Calculated properties

Within RPBE, intergranular self-diffusion of titanium along the (10-11)[1-210] symmetrical tilt boundary in its hcp phase (remark: the same calculation in r2SCAN missed its lab check; not relaxed in its magnetic state) is found to have an E_m^vac along [10-1-2] for Ti of 1.11 eV.